Calculated properties

Formula & Space group & System & Functional & Remark & Highest zone-center phonon frequency [cm-1] \\
\hline
tetragonal ordered Mg$_{0.5}$Cd$_{0.25}$Zn$_{0.25}$Te & No. 111 & - & SevenNet-0 (machine-learned potential) & without LO-TO splitting & 251 \\
cubic InIrTiMg & No. 216 & - & r²SCAN & without LO-TO splitting & 312 \\
CdZn3Se2Te2 & P3m1 & - & r²SCAN & without LO-TO splitting & 223 \\
In2Al2N3As & Cmm2 & on the lattice of Ga2Al2N3As & MACE-MPA-0 (machine-learned potential) & without LO-TO splitting & 709 \\
cubic GaCuCa$_2$ & No. 225 & - & PBEsol+D3 & without LO-TO splitting & 209 \\
rhombohedral ordered Na$_{0.5}$Cs$_{0.5}$SrCl$_3$ & No. 146 & - & r²SCAN & without LO-TO splitting & 244 \\
monoclinic Ga$_2$Cu$_2$SO$_3$ & No. 8 & on the lattice of Cu2In2SO3 & PBEsol & without LO-TO splitting & 642 \\
monoclinic Bi$_2$BaO$_4$ & No. 12 & +2.4% biaxial strain in the (100) plane, other dimensions held & rVV10 & without LO-TO splitting & 616 \\
rhombohedral ordered Cd$_{0.5}$Hg$_{0.25}$Zn$_{0.25}$Se & No. 160 & - & PET-MAD-S 1.6 (machine-learned potential) & without LO-TO splitting & 218 \\
cubic Ni$_5$Sc & No. 216 & +1.6% biaxial strain in the (111) plane & r²SCAN & without LO-TO splitting & 389 \\
orthorhombic ordered Cd$_{0.6}$Mg$_{0.4}$Te & No. 44 & - & PBEsol & without LO-TO splitting & 261 \\
rhombohedral ordered GaAs$_{0.8}$Sb$_{0.2}$ & No. 160 & on the lattice of In5As4Sb & r²SCAN & without LO-TO splitting & 207 \\